DFT results

La3RuAl3Ge2 [No. 189] by r²SCAN -> unsigned quadrupole coupling constant (QCC) of Ru 47.7 MHz, highest pure quadrupole resonance frequency of ruthenium 14.3 MHz, aluminum electric field gradient (V_zz) -3.20 ×10²¹ V/m², (V_xx − V_yy)/V_zz at the Al site 0.18, unsigned quadrupole coupling constant (QCC) of Al 11.3 MHz, highest pure quadrupole resonance frequency of aluminum 3.38 MHz
LiN [No. 71] by r²SCAN -> density of electronic states at ε_F 0.18 per eV per atom
PtP2S6 [R3] by r2SCAN + spin-orbit coupling -> r2SCAN E_g w/ SOC 1.43 eV
Tl5LaCl8 [No. 82] by r2SCAN+rVV10 -> closest La–Cl contact distance 2.90 Å, closest Tl–Cl contact distance 3.08 Å